Simulation summary

r2SCAN meta-GGA gives the neutral point defect Cd_Ba in CdBa2Sb2 (Ibam, #72) (30-atom cell) a mean radial displacement of the defect's first coordination shell (positive outward) of -0.176 Å and a greatest distance moved by any host atom of 1.064 Å.

r2SCAN+D3(BJ) predicts that the neutral point defect V_Br in SbTeBr (C2/m, #12) (36-atom cell) has a mean radial displacement of the defect's first coordination shell (positive outward) of -0.158 Å and a greatest distance moved by any host atom of 0.239 Å.

r2SCAN meta-GGA gives the neutral point defect V_Zn in BiZn2Y5 (I4/mcm, #140) (32-atom cell) a mean radial displacement of the defect's first coordination shell (positive outward) of -0.018 Å and a greatest distance moved by any host atom of 0.208 Å.

HSE06 hybrid DFT gives a neutral Al-on-In antisite in InAl2BN4 (P-42m) (32-atom cell) a mean radial displacement of the defect's first coordination shell (positive outward) of -0.192 Å and a greatest distance moved by any host atom of 0.197 Å.

r2SCAN meta-GGA gives the neutral point defect V_Ga in GaCu4Ge (C2/m, #12) (24-atom cell) a mean radial displacement of the defect's first coordination shell (positive outward) of -0.095 Å and a greatest distance moved by any host atom of 0.356 Å.

r2SCAN meta-GGA predicts that the neutral point defect V_Al (4-fold site) in AlSr (Cmcm, #63) (32-atom cell) has a mean radial displacement of the defect's first coordination shell (positive outward) of 0.089 Å and a greatest distance moved by any host atom of 0.253 Å.

r2SCAN meta-GGA gives the neutral point defect V_Rh (site 1 of 3) in Rh5Y4Mg (P4/mmm, #123) (40-atom cell) a mean radial displacement of the defect's first coordination shell (positive outward) of -0.004 Å and a greatest distance moved by any host atom of 0.041 Å.

r2SCAN+D3(BJ) gives the neutral point defect V_Pt (site 2 of 5) in Pt5S4Se5Te (P3m1, #156) (45-atom cell) a mean radial displacement of the defect's first coordination shell (positive outward) of 0.165 Å and a greatest distance moved by any host atom of 0.335 Å.

HSE06 hybrid DFT predicts that the neutral point defect V_Hg in Hg2PdRb2Cl8 (C2/m, #12) (26-atom cell) has a mean radial displacement of the defect's first coordination shell (positive outward) of 0.303 Å and a greatest distance moved by any host atom of 2.200 Å.

r2SCAN meta-GGA gives the neutral point defect V_W (site 2 of 6) in W14TiHf (Cmmm, #65) (32-atom cell) a mean radial displacement of the defect's first coordination shell (positive outward) of -0.041 Å and a greatest distance moved by any host atom of 0.052 Å.

r2SCAN meta-GGA gives the neutral point defect V_P (site 3 of 4) in Al4P3As (Amm2, #38) (32-atom cell) a mean radial displacement of the defect's first coordination shell (positive outward) of -0.174 Å and a greatest distance moved by any host atom of 0.214 Å.

DFT (PBEsol) predicts that the neutral point defect Co_Yb in Co2Yb (Fd-3m, #227) (24-atom cell) has a mean radial displacement of the defect's first coordination shell (positive outward) of -0.067 Å and a greatest distance moved by any host atom of 0.108 Å.

HSE06 hybrid DFT gives the neutral point defect V_Se (site 3 of 5) in Zn5MgSSe5 (Pm, #6) (24-atom cell) a mean radial displacement of the defect's first coordination shell (positive outward) of -0.212 Å and a greatest distance moved by any host atom of 0.684 Å.

r2SCAN meta-GGA predicts that the neutral point defect V_In (site 3 of 3) in In5Sc3 (Cmmm, #65) (32-atom cell) has a mean radial displacement of the defect's first coordination shell (positive outward) of -0.063 Å and a greatest distance moved by any host atom of 0.192 Å.

r2SCAN meta-GGA predicts that the neutral point defect Zr_Ni (site 1 of 2) in SnZrNi2O6 (R3, #146) (40-atom cell) (remark: not the ground state) has a mean radial displacement of the defect's first coordination shell (positive outward) of -0.009 Å and a greatest distance moved by any host atom of 0.134 Å.

HSE06 hybrid DFT gives the neutral point defect V_O in Mo2LaRbO8 (P4/nnc, #126) (24-atom cell) a mean radial displacement of the defect's first coordination shell (positive outward) of 0.259 Å and a greatest distance moved by any host atom of 0.262 Å.